We ran hybrid DFT (HSE06) on AuSbS2 (P-1, No. 2) and found that its calculated band gap is 1.49 eV.
When CrGa2S4 (P-3m1, No. 164) is calculated with r2SCAN+rVV10, the calculated band gap is 0.00 eV.
We ran r2SCAN+SOC on Hf3VN4 (P-6m2, No. 187) and found that its calculated band gap is 0.00 eV.
We ran hybrid DFT (HSE06) on Si3CN4 (Pm, No. 6) and found that its calculated band gap is 1.97 eV.